Q: What does PBEsol give for Ga4Al4P5As3 (space group Pmm2)?
A: The hole mass (harmonic mean over directions) is 0.235 m_e, the shear modulus (Hill average) is 46.04 GPa, the Young's modulus (Hill average) is 116.0 GPa, the median energy of the optical transitions is 4.278 eV and the Poisson's ratio (Hill average) is 0.259.

Q: What does r2SCAN+rVV10 give for C10H14N4NiO10 (space group P-1) (at 6 GPa) (remark: doubtful)?
A: The hole mass (harmonic mean over directions) is 7.960 m_e.

Task: estimate the LAK result for SrMg3SnN4 (space group Cm) (remark: doubtful).
Answer: hole mass (harmonic mean over directions) 1.267 m_e

Task: estimate the r²SCAN result for orthorhombic Ag2RaSiS4 (space group I222, no. 23).
Answer: hole mass (harmonic mean over directions) 0.477 m_e

Q: What does r²SCAN give for monoclinic FePSe (space group P21/c, no. 14) (remark: doubtful: the gap is so narrow that the bands may be inverted)?
A: The hole mass (harmonic mean over directions) is 1.071 m_e.

Q: What does PBEsol give for YNiSb (space group F-43m) (-0.8% biaxial strain in the (001) plane) (remark: doubtful: the gap is so narrow that the bands may be inverted)?
A: The hole mass (harmonic mean over directions) is 0.266 m_e.

Task: estimate the r2SCAN+rVV10 result for orthorhombic titanium dichloride (TiCl2) (space group Fmm2, no. 42) ((010) plane strained biaxially by +1%).
Answer: hole mass (harmonic mean over directions) 1.311 m_e, energy relative to the unstrained cell 1.811 meV/atom and mean in-plane stress, positive in tension 1.700 GPa

Q: What does rSCAN give for orthorhombic TaBiSr2O6 (space group Amm2, no. 38) (remark: doubtful)?
A: The hole mass (harmonic mean over directions) is 1.737 m_e.

Q: What does HSE06 give for baddeleyite-type TaNO (at a pressure of 20 GPa) (remark: doubtful)?
A: The hole mass (harmonic mean over directions) is 1.336 m_e.

Task: estimate the PBEsol result for CsHgTlCl6 (space group P312) (remark: doubtful).
Answer: hole mass (harmonic mean over directions) 4.335 m_e

Task: estimate the PBEsol result for trigonal calcium astatide (CaAt2) (space group P-3m1, no. 164) (+3% biaxial (0001) strain at constant perpendicular cell length).
Answer: hole mass (harmonic mean over directions) 0.661 m_e

Q: What does LDA give for monoclinic Sn2ZrS4Se2 (space group Cm, no. 8) (uniaxial ε_[010] = +2.4%, ε_⊥ = 0)?
A: The hole mass (harmonic mean over directions) is 0.882 m_e.

Q: What does PBEsol give for triclinic ZrCu2BeS4 (space group P1, no. 1)?
A: The hole mass (harmonic mean over directions) is 0.468 m_e and the energy relative to the I-42m order is -32.17 meV/atom.

Task: estimate the r2SCAN+D3(BJ) result for monoclinic TeAsI (space group P21/m, no. 11) ((100) plane strained biaxially by -1.2%).
Answer: hole mass (harmonic mean over directions) 0.621 m_e, energy relative to the unstrained cell 1.682 meV/atom and mean in-plane stress, positive in tension -0.679 GPa

Task: estimate the rVV10 result for monoclinic C8H18N2Te4 (space group C2/m, no. 12) (+1.5% biaxial (100) strain at constant perpendicular cell length).
Answer: hole mass (harmonic mean over directions) 1.159 m_e, energy relative to the unstrained cell 0.325 meV/atom and mean in-plane stress, positive in tension 0.262 GPa

Q: What does PBEsol give for orthorhombic NbGaPb4O8 (space group Cmmm, no. 65) (at a pressure of 2 GPa)?
A: The hole mass (harmonic mean over directions) is 0.419 m_e.